Computed values

crystal & symmetry & case & method & remark & result \\
\hline
MgSe & P42/mnm & As substituting for Se, 1 in 16 & DFT (r2SCAN) & - & net spin moment of the cell 1 μB; largest spin moment on one atom 0.444 μB \\
diniobium pentoxide & C2/m & substitutional Co on the Nb site (Co(Nb)), 25% Co & TASK & - & net spin moment of the cell 4 μB; largest spin moment on one atom 2.558 μB \\
alpha-diantimony tritelluride & - & substitutional Nb on the Sb site (Nb(Sb)), 1 in 14 & r²SCAN0 & - & net spin moment of the cell 2 μB; largest spin moment on one atom 1.545 μB \\
Ca3SiO & Imma & substitutional C on the O site (C(O)), 1 in 6 & DFT (r2SCAN) & doubtful: the moment doesn't fit the electron count, so bands are partly filled on this k-mesh & net spin moment of the cell 0.890 μB; largest spin moment on one atom 0.542 μB \\
CdCr2SnO6 & R3 & substitutional In on the Cd site (In(Cd)), 1 in 4 & DFT (PBEsol) & doubtful: the moment doesn't fit the electron count, so bands are partly filled on this k-mesh & net spin moment of the cell 24.48 μB; largest spin moment on one atom 2.868 μB \\
zinc indium selenide & - & substitutional Li on the Zn site (Li(Zn)) in a sheet, 1 in 4 & DFT (r2SCAN) & doubtful: the moment doesn't fit the electron count, so bands are partly filled on this k-mesh & net spin moment of the cell 0.592 μB; largest spin moment on one atom 0.110 μB \\
UV2O6 & P-31m & substitutional In on the vanadium site (In(V)), 1 in 6 & DFT (PBEsol) & - & net spin moment of the cell 10 μB; largest spin moment on one atom 1.055 μB \\
U2RuGa8 & P4/mmm & substitutional In on the Ga site (In(Ga)) (site 2 of 3), 6.25% In & DFT (r2SCAN) & not the ground state; doubtful & net spin moment of the cell 9.436 μB \\
Mg2GeO4 & I41/amd & Ni substituting for Mg, 1 in 8 & DFT (LDA) & - & net spin moment of the cell 2 μB; largest spin moment on one atom 1.522 μB \\
cubic double perovskite strontium aluminum niobate & - & substitutional Ni on the Al site (Ni(Al)), 1 in 4 & DFT (PBEsol) & - & net spin moment of the cell 1 μB; largest spin moment on one atom 0.817 μB \\
BaMgAsF & P4/nmm & substitutional Ge on the As site (Ge(As)), 1 in 8 & DFT (r2SCAN) & doubtful & net spin moment of the cell 0.333 μB; largest spin moment on one atom 0.108 μB \\
CuHg2GaSe4 & I-42m & neutral Cu-on-Ga antisite defect (Cu(Ga)), 32-atom cell & hybrid DFT (HSE06) & doubtful & net spin moment of the cell 0.000 μB \\
Li2InGaS4 & I-4 & substitutional Sn on the In site (Sn(In)), 1 in 4 & LMBJ & - & net spin moment of the cell 1 μB; largest spin moment on one atom 0.214 μB \\
gadolinium orthoaluminate perovskite & - & substitutional Zn on the Al site (Zn(Al)), 1 in 8 & DFT (PBEsol) & doubtful & net spin moment of the cell 56.99 μB \\
Mg2Cd3ZnSe6 & Cm & neutral Mg monovacancy (V(Mg)) (site 1 of 2), 36-atom cell & DFT (r2SCAN) & doubtful: the moment doesn't fit the electron count, so bands are partly filled on this k-mesh & net spin moment of the cell 1.485 μB; largest spin moment on one atom 0.222 μB \\
Co4B6O13 & I-43m & substitutional N on the O site (N(O)) (4-fold site), 1 in 26 & DFT (PBEsol) & not the ground state; doubtful: the moment doesn't fit the electron count, so bands are partly filled on this k-mesh & net spin moment of the cell 23.24 μB; largest spin moment on one atom 2.456 μB \\
Zn4P6N12Se & I-43m & neutral Se-on-P antisite, 46-atom cell & LMBJ & - & net spin moment of the cell 1 μB; largest spin moment on one atom 0.161 μB \\
PrC3O6H3 & R3m & neutral O monovacancy (V(O)) (2-fold site), 26-atom cell & DFT (PBEsol) & - & net spin moment of the cell 4 μB; largest spin moment on one atom 1.945 μB \\
2H-copper aluminum dioxide & P63/mmc & substitutional Pt on the Cu site (Pt(Cu)), 1 in 8 & vdW-DF-cx+U+SOC & - & net spin moment of the cell 0.960 μB; largest spin moment on one atom 0.275 μB; largest orbital moment on one atom, in size 0.170 μB \\
Ba3As2O8 & R-3m & substitutional P on the O site (P(O)) (2-fold site), 1 in 16 & DFT (LDA) & - & net spin moment of the cell 1 μB \\
zinc metasilicate & Ibam & substitutional Sb on the Si site (Sb(Si)), 1 in 12 & AM05 & - & net spin moment of the cell 1 μB; largest spin moment on one atom 0.374 μB \\
germanium disulphide & I-42d & substitutional I on the S site (I(S)), 1 in 20 & DFT (r2SCAN) & - & net spin moment of the cell 1 μB; largest spin moment on one atom 0.220 μB \\
CrPt6Cu & Fm-3m & neutral Cr-on-Cu antisite defect (Cr(Cu)), 32-atom cell & DFT (PBEsol) & doubtful & net spin moment of the cell 11.5 μB \\
ScCd3InO6 & R3m & neutral Sc monovacancy (V(Sc)), 44-atom cell & r²SCAN+rVV10 & - & net spin moment of the cell 3 μB; largest spin moment on one atom 0.317 μB \\
chalcopyrite-type CuPN2 & - & substitutional Ni on the Cu site (Ni(Cu)), 1 in 16 & DFT (PBEsol) & - & net spin moment of the cell 1 μB; largest spin moment on one atom 0.782 μB \\
Rb3CrH6 & Fm-3m & neutral Rb monovacancy (V(Rb)) (6-fold site), 40-atom cell & DFT (LDA) & - & net spin moment of the cell 11 μB; largest spin moment on one atom 2.695 μB \\
Sr2Sb & I4/mmm & Ga substituting for Sb, 1 in 10 & hybrid DFT (HSE06) & - & net spin moment of the cell 2 μB; largest spin moment on one atom 0.424 μB \\
BaRhSbO6 & P312 & substitutional S on the O site (S(O)), 5.56% S & DFT (PBEsol) & - & net spin moment of the cell 6 μB; largest spin moment on one atom 0.926 μB \\
Cs2K2HgAs2 & R-3m & neutral Cs monovacancy (V(Cs)), 28-atom cell & vdW-DF-cx & doubtful & net spin moment of the cell 0.008 μB; largest spin moment on one atom 0.001 μB \\
Mg2ZrO4 & I41/amd & substitutional F on the O site (F(O)), 1 in 16 & DFT (PBEsol) & - & net spin moment of the cell 1 μB; largest spin moment on one atom 0.201 μB \\
Cd2Hg5Te7 & I-4m2 & neutral Hg monovacancy (V(Hg)) (site 3 of 3), 28-atom cell & DFT (r2SCAN) & doubtful & net spin moment of the cell 0.313 μB; largest spin moment on one atom 0.045 μB \\
Ga3Al3P4As2 & Cm & neutral Al monovacancy (V(Al)) (next to 4 P), 36-atom cell & TM & doubtful: the moment doesn't fit the electron count, so bands are partly filled on this k-mesh & net spin moment of the cell 1.222 μB; largest spin moment on one atom 0.253 μB \\